Simulation summary

We ran DFT-PBEsol on the (110) surface of Ta2NbC3 (space group I4/mmm) (8.9 Å film) and found that its WF is 3.6 eV.
We ran revPBE on rhombohedral Cd1 S1 Se1 Zn1 (space group R3m) and found that its average volume per atom is 26 Å³ per atom.
When monoclinic Ge2 O6 Sn1 (space group C2) is calculated with DFT-PBEsol, the electron effective mass m* is 0.38 m0.
When a zinc-blende AlP(110) slab (7.8 Å thick film) is calculated with PBE+D3 (remark: doubtful: it includes the strain energy of another functional's geometry), the surface energy is 1.1 J/m2.
When the (110) surface of LiRuGa2 (space group Fm-3m) (6.4 Å film) is calculated with MACE-MPA-0 (machine-learned potential), the surface energy is 0.9 J/m2.
When orthorhombic ordered In0.8Ga0.2P (space group Imm2) is calculated with DFT-PBEsol, the a-axis lattice constant is 4.088 Å, the b-axis length is 20.47 Å, the cell parameter along the c axis is 5.786 Å, the ρ is 4.691 g cm⁻³, the average nearest-neighbor distance is 2.468 Å and the minimum interatomic distance is 2.362 Å.
We ran DFT (r2SCAN) on Ta at the W position (Ta_W) in hP12-WB2 (doped with 25% tantalum) and found that its electronic DOS in a window of about ±0.4 eV centered on the Fermi energy is 0.254 states/eV per atom.
When hexagonal S1 Ti1 (space group P-6m2) is calculated with DFT (LDA), the formation energy from the elements is -1.8 eV/atom. Experimentally, S1 Ti1 (P63/mmc) has a formation enthalpy of -65 kcal/mol, or -1.41 eV/atom (298 K).
When AgPt (space group P4/mmm) is calculated with DFT-PBEsol, the bulk modulus is 191 GPa.
When a trigonal Pt1 S1 Te1(11-20) slab (space group P3m1) (3.8 Å thick film) is calculated with DFT-PBEsol, the EA is 4.0 eV.
We ran DFT-PBE on orthorhombic O6 Si2 Ti1 (space group C222) and found that its theoretical maximum bandgap in the neighbourhood of the Fermi energy is 4.183 eV and its theoretical HOMO-LUMO gap is 4.183 eV.
We ran DFT-PBE on trigonal ordered Sn0.2Si0.8C (space group P3m1) and found that its a-axis lattice constant is 3.198 Å and its cell parameter along the c axis is 13.16 Å.